transition-state theory on rev-vdW-DF2//r2SCAN+rVV10 predicts that the reaction MoOCl4 → MoCl4* + O* on Ru(0001) surface covered by a quarter monolayer of oxygen on hcp sites in a (2×2) pattern (1.01 nm² periodic slab, gas held at 10 Pa) (remark: this method missed its lab check on sticking probabilities; a higher saddle may lie on the way; with estimated vibrations) has a log10 of the rate constant of the reaction from the adsorbed state in s⁻¹ (250 °C) of 5.9.

rev-vdW-DF2 gives Si-terminated C49-TiSi₂(021) (unit cell with a < c < b) with an adsorbed layer of CO (1.36 nm² surface supercell) a work function (0.7 per nm²) of 5.04 eV, a mean Bader charge per adsorbate (0.7 per nm²) of -0.38 e, a work function (2.2 per nm²) of 5.24 eV, a mean Bader charge per adsorbate (2.2 per nm²) of -0.38 e, a work function (3.7 per nm²) of 5.46 eV and a mean Bader charge per adsorbate (3.7 per nm²) of -0.39 e.

CCSD(T)//ωB97X-D3(BJ) predicts that gas-phase negative ion formation via e⁻ + MoOBr → MoBr + O⁻ (remark: not checked against measurements; some of this molecule's thresholds have a large triples correction) has a thermochemical threshold energy at 0 K of 4.91 eV.

ωB97M(2)//PBE0-D3(BJ) gives the gas-phase reaction AsH2(iBu) → AsH + isobutane (remark: not checked against measurements; the products need a change of spin) an activation enthalpy at 298 K (one step) of 199.5 kJ/mol.